Calculated properties

Task: estimate the HSE06+rVV10 on r2SCAN+rVV10 geometries result for one Ru atom on free-standing monolayer 1T-PtSe2 with one Pt vacancy (where it lands from above, in a periodic sheet of 47 atoms).
Answer: top filled electronic level, measured from the vacuum level on the side where the atom sits -4.95 eV and E_LUMO vs. vacuum level on the side with the atom -4.48 eV